DFT results

According to HSE06 on r2SCAN geometries, an In atom (bonded to 5 O; 2.90 Å from the defect) at interstitial H (charge +1; as a hydroxyl; nearest metals Zn at 2.3 Å, In at 2.5 Å, Zn at 2.8 Å, In at 2.9 Å and Zn at 3.1 Å) in InGaZnO₄ (amorphous, quench rate = 270 K/ps) (remark: such values missed their lab check, which had only other elements; a learned potential made the glass) has a ¹¹⁵In quadrupolar coupling constant C_Q of -236 MHz.